{"compound": "Gd1 Pd1", "space_group": "Cmcm", "method": "optB86b-vdW", "spin moment of Gd [μB]": 6.97}
{"compound": "Gd1 Rh1", "space_group": "Pm-3m", "method": "revPBE+D3", "spin moment of Gd [μB]": 6.95, "spin moment of Rh [μB]": 0.08}
{"compound": "GdAs", "space_group": "Fm-3m", "method": "PBE+D3", "spin moment of Gd [μB]": 6.94}
{"compound": "Ba3 Gd2 P4 S16", "space_group": "Pbcn", "method": "rev-vdW-DF2", "spin moment of Gd [μB]": 6.89}